Computed values

compound; symmetry; measured; theory; net magnetic moment [μB/atom]
KC₂N₃; C2, #5; -; r2SCAN; 0.0
Ti2Re3Cu2; I4/mmm; -; r2SCAN; 0.0
cinnabar-type HgTe; -; -; r2SCAN+D4; 0.0
AgPS3; C2/m; -; PBE; 0.0
Ni₈La; C2/m, #12; -; r2SCAN; 0.5
Y₃Pb₄F₁₇; R3̄, #148; -; r2SCAN+rVV10; 0.0
Fe₂O₃; Pmn2₁, #31; Fe2O3 (maghemite (γ)): saturation moment per atom = 0.472 μB (0 K); r2SCAN+U; 0.0
Ni₉Co₈Y₂; R3̄m, #166; -; r2SCAN; 1.0